When an Al atom (in C3H8AlO2; bonded to 2 O, and to 3 O of the surface) of the adsorbed product of the step O-AlMe(OiPr)* + H2O → O-Al(OH)(OiPr)* + CH4 (earlier: AlMe2(OiPr) monomer binds at O-H and loses Me as CH4) on hydroxylated α-Al2O3(0001), with 15.3 bridging OH per nm² (coverage 0.73 per nm²) is calculated with r²SCAN ΔSCF on r²SCAN+rVV10 geometries (remark: its lab check passed, but had no case like this; the product may have lower forms), the Al 2p3/2 chemical shift referenced to the substrate's own Al 2p3/2 line is 0.22 eV, the Al 2p3/2 BE shift from the substrate line (initial-state part only) is -0.23 eV and the final-state contribution to the Al 2p3/2 core-level shift relative to the substrate peak is 0.45 eV.
We ran HSE06 ΔSCF on r²SCAN+rVV10 geometries on a surface Al atom (bonded to 3 N, and to F of the adsorbate; 0.1 Å above the adsorbate-free surface's top heavy atom) beside reacted HF (split into F (on Al) and H (on N)) on pristine AlN(10-10) (coverage = 1.08/nm2) (remark: its lab check passed, but had no case like this; other products may be lower) and found that its Al 2p3/2 chemical shift referenced to the substrate's own Al 2p3/2 line is 0.69 eV.
We ran r²SCAN ΔSCF on r²SCAN+rVV10 geometries on a surface Al atom (bonded to 6 Ni and 2 Al, and to N of the adsorbate; 0.3 Å above the adsorbate-free surface's top heavy atom; one of 2 alike) beside intact adsorbed SiMe2(NMe2)2 on pristine NiAl(110) (coverage = 1.08/nm2) (remark: its lab check passed, but had no case like this) and found that its Al 2p3/2 chemical shift referenced to the substrate's own Al 2p3/2 line is 0.25 eV, its Al 2p3/2 BE shift from the substrate line (initial-state part only) is 0.44 eV and its final-state contribution to the Al 2p3/2 core-level shift relative to the substrate peak is -0.19 eV.
When an Al atom (bonded to 2 C and Cl, and to 2 Ru and Al of the surface) of intact adsorbed AlMe2Cl on bare RuAl(110) (coverage 1.00 per nm²) is calculated with r²SCAN ΔSCF on r²SCAN+rVV10 geometries (remark: its lab check passed, but had no case like this; at best metastable, as a reacted form is lower), the Al 2p3/2 chemical shift referenced to the substrate's own Al 2p3/2 line is 1.32 eV, the Al 2p3/2 BE shift from the substrate line (initial-state part only) is 0.81 eV and the final-state contribution to the Al 2p3/2 core-level shift relative to the substrate peak is 0.51 eV.